DFT results

formula; case; theory; ¹⁴N NQCC [MHz]; local spin population from Voronoi analysis [electrons]
AlN; C-on-N substitution neighboring a Zn-on-Al substitution, charge -1, spin 1/2, about C3v symmetry, nucleus: N with 4 Al at 1.88 to 1.92 Å, 2.97 Å from the atom with the most spin, mean of 3 alike; r2SCAN on HSE06 geometries; 0.11; 0.036